crystal & space group & theory & result \\
\hline
(041)-oriented Al$_2$SiO$_5$ surface & #55 & DFT-r2SCAN & valence band maximum below the vacuum level 6.9 eV \\
(11$\bar{1}$)-oriented Ti$_5$Co$_2$Pd$_{13}$ surface & #12 & DFT-r2SCAN & specific surface energy 1.9 J/m2 \\
C$_{18}$H$_{16}$N$_4$S$_2$ & #14 & HSE06+D3 & E$_{form}$ 0.1 eV/atom \\
HfInBiSe & #164 & r2SCAN+rVV10 & E$_{form}$ -0.5 eV/atom \\